Calculated properties

With DFT-HSE06, we obtain for Cd(OH)Cl (P6_3mc) a calculated band-gap energy of 4.0 eV.